Computed values

crystal, functional, work of separation per unit area [J m-2], shortest interatomic distance across the interface [angstrom], interfacial dipole energy [eV]
Pnma TcP3(100) on P42/nmc HfO2(101), r²SCAN+rVV10, 0.908, 1.61, 1.40